zinc metastannate (ZnSnO3) (No. 38) by HSE06 → ρ 4.606 g/cm^3, ⟨dNN⟩ 1.959 Å, lattice parameter a 3.203 Å, b-axis length 5.860 Å, c 8.915 Å, average nearest-neighbor distance at the 4-coordinate Sn site 1.945 Å
ordered Zn1.5Cd0.5As2O7 (No. 1) by r2SCAN → ρ 5.104 g/cm^3, ⟨dNN⟩ 1.747 Å, lattice parameter a 5.400 Å, b-axis length 5.537 Å, c 9.577 Å, average bond length from Zn to its 5 closest atoms 2.075 Å
In4Al2As3Sb3 (No. 156) by r2SCAN → ρ 5.107 g/cm^3, ⟨dNN⟩ 2.635 Å, lattice parameter a 4.389 Å, c 21.50 Å, average nearest-neighbor distance at the 4-coordinate As site 2.649 Å
Sc2In2GaN5 (R-3m) by r2SCAN → ρ 6.653 g/cm^3, ⟨dNN⟩ 2.243 Å, lattice parameter a 3.208 Å, c 38.60 Å, average nearest-neighbor distance at the 6-coordinate Ga site 2.193 Å
strontium iridium germanide SrIr2Ge2 (No. 139) by r2SCAN → ρ 10.77 g/cm^3, ⟨dNN⟩ 2.626 Å, lattice parameter a 4.200 Å, c 10.79 Å, average nearest-neighbor distance at the 4-coordinate Ir site 2.460 Å
intermetallic BaInAu2Zn (No. 119) by r2SCAN → ρ 9.575 g/cm^3, ⟨dNN⟩ 2.906 Å, lattice parameter a 4.541 Å, c 11.96 Å, average nearest-neighbor distance at the 4-coordinate In site 2.753 Å
beta-strontium bromide (No. 225) by r2SCAN → ρ 4.044 g/cm^3, ⟨dNN⟩ 3.207 Å, lattice parameter a 7.407 Å, average bond length from Br to its 4 closest atoms 3.207 Å; vs experimental value: SrBr2 (P4/n): density 4.21 g/cm³
P2Te3 (No. 12) by r2SCAN+D3(BJ) → ρ 5.379 g/cm^3, ⟨dNN⟩ 2.566 Å, lattice parameter a 14.49 Å, b-axis length 3.863 Å, c 9.817 Å, conventional unit-cell parameter β 91.94 °
PbNb2O6 (C2/m) by HSE06 → ρ 6.080 g/cm^3, ⟨dNN⟩ 1.934 Å, lattice parameter a 10.01 Å, b-axis length 3.850 Å, c 7.591 Å, conventional unit-cell parameter β 114.0 °; vs experimental value: PbNb2O6 (phase not stated): density 6.6 g/cm³ (298 K)
hafnium vanadium oxide HfVO4 (No. 109) by r2SCAN → ρ 7.269 g/cm^3, ⟨dNN⟩ 1.936 Å, lattice parameter a 6.636 Å, c 6.088 Å, average bond length from V to its 6 closest atoms 1.949 Å, average bond length from Hf to its 6 closest atoms 2.069 Å
molybdenum iron aluminum nitride MoFe2AlN (No. 123) by r2SCAN → ρ 6.974 g/cm^3, ⟨dNN⟩ 2.089 Å, lattice parameter a 3.807 Å, c 4.084 Å, average nearest-neighbor distance at the 12-coordinate Al site 2.759 Å
intermetallic Ta3Pd (No. 223) by r2SCAN → ρ 15.65 g/cm^3, ⟨dNN⟩ 2.659 Å, lattice parameter a 5.165 Å, average nearest-neighbor distance at the 14-coordinate Ta site 3.001 Å
CdGeAsSb (No. 9) by r2SCAN → ρ 5.603 g/cm^3, ⟨dNN⟩ 2.554 Å, lattice parameter a 8.765 Å, b-axis length 8.765 Å, c 7.268 Å, conventional unit-cell parameter β 125.9 °
ordered Al0.125Ga0.875N (No. 156) by r2SCAN → ρ 5.785 g/cm^3, ⟨dNN⟩ 1.926 Å, lattice parameter a 6.346 Å, c 5.161 Å, average bond length from Al to its 4 closest atoms 1.896 Å, average bond length from Ga to its 4 closest atoms 1.947 Å
Sc2BiSbO8 (No. 71) by r2SCAN → ρ 6.148 g/cm^3, ⟨dNN⟩ 2.020 Å, lattice parameter a 6.427 Å, b-axis length 6.662 Å, c 6.923 Å, average nearest-neighbor distance at the 6-coordinate Sc site 2.104 Å
intermetallic SnCu (No. 166) by r2SCAN → ρ 8.117 g/cm^3, ⟨dNN⟩ 2.747 Å, lattice parameter a 3.298 Å, c 11.88 Å, shortest interatomic distance involving Sn 2.747 Å
K3CuO2 (Ibam) by HSE06 → ρ 2.897 g/cm^3, ⟨dNN⟩ 2.242 Å, lattice parameter a 5.955 Å, b-axis length 11.57 Å, c 7.082 Å, average nearest-neighbor distance at the 2-coordinate Cu site 1.847 Å
TiTeS2 (No. 31) by r2SCAN+D3(BJ) → ρ 4.725 g/cm^3, ⟨dNN⟩ 2.444 Å, lattice parameter a 3.534 Å, b-axis length 9.451 Å, c 5.041 Å, average nearest-neighbor distance for sulfur atoms 2.444 Å
Ga4P3N (No. 8) by r2SCAN → ρ 4.488 g/cm^3, ⟨dNN⟩ 2.168 Å, lattice parameter a 13.70 Å, b-axis length 3.693 Å, c 6.375 Å, conventional unit-cell parameter β 117.7 °
hafnium niobium selenide HfNb3Se6 (No. 148) by HSE06 → ρ 6.482 g/cm^3, ⟨dNN⟩ 2.564 Å, lattice parameter a 9.642 Å, c 17.77 Å, mean distance between the Se site and its first-shell neighbors 2.655 Å
WPt3S8 (P-3m1) by r2SCAN+rVV10 → ρ 7.489 g/cm^3, ⟨dNN⟩ 2.395 Å, lattice parameter a 3.478 Å, c 21.70 Å, average nearest-neighbor distance at the 6-coordinate W site 2.457 Å
potassium indium iodide K4InI5 (No. 87) by r2SCAN → ρ 3.397 g/cm^3, ⟨dNN⟩ 3.531 Å, lattice parameter a 11.20 Å, c 7.065 Å, average bond length from I to its 6 closest atoms 3.538 Å
intermetallic NbAl (No. 187) by r2SCAN → ρ 5.796 g/cm^3, ⟨dNN⟩ 2.869 Å, lattice parameter a 2.924 Å, c 4.639 Å, average nearest-neighbor distance at the 12-coordinate Nb site 2.896 Å
Nb3In (Cmcm) by r2SCAN → ρ 8.718 g/cm^3, ⟨dNN⟩ 2.819 Å, lattice parameter a 6.374 Å, b-axis length 9.781 Å, c 4.809 Å, shortest interatomic distance involving In 2.863 Å